* Si(111) bearing one H on each top Si atom, 7.8 per nm² of these then exchanged for F, one impact of a neutral 25 eV Ar atom, impinging along the normal, aimed 0.1 Å from the highest Si, with the line 0.10 Å from an F atom 1.6 Å over the top and 0.10 Å from an Si atom in the top level, surface at 0 K, depths below the host's highest atom (above it negative): r2SCAN molecular dynamics (remark: one trajectory, not a mean) depth of the projectile at t = 91.9 fs -2.84 Å, depth of the projectile at t = 132.7 fs -3.09 Å, depth of the projectile at t = 174.7 fs -3.43 Å, depth of the projectile at t = 216.7 fs -3.87 Å, depth of the projectile at t = 258.7 fs -4.36 Å, depth of the projectile at t = 300.7 fs -4.86 Å